Within EAM (force field), PtPd4Cu4 in I4/mmm (remark: without LO-TO splitting) is found to have a highest zone-center phonon frequency of 211 cm⁻¹.
Within r2SCAN+D4, a sheet of indium zinc sulfide (ZnIn2S4) in R3m (2-layer stack) (remark: doubtful) is found to have a work function of 3.52 eV.
Within r²SCAN, the (11-20) surface plane of BaRhCu2 in R-3m (6.4-Å-thick slab) is found to have a density of states within about 0.2 eV of the Fermi level of 0.644 states/eV per atom.
The (0001) surface plane of neptunium(III) iodide (NpI3) in P63/m (9.1-Å-thick slab) was studied in DFT-LDA (remark: not the ground state), where its largest spin moment on one atom equals 3.870 μB.